| crystal | symmetry | method | average volume per atom [Å³/atom] |
|---|---|---|---|
| BiBr2F | Pmmn, No. 59 | HSE06+D3 | 25.5 |
| Ba5Sb2Te5F6 | P4mm, No. 99 | rev-vdW-DF2 | 27.7 |
| Li-Lu-Al compound LiLuAl2 | F-43m, No. 216 | r2SCAN meta-GGA | 17.9 |
| actinium beryllium oxide Ac2BeO4 | P2_1/c, No. 14 | r2SCAN meta-GGA | 13.7 |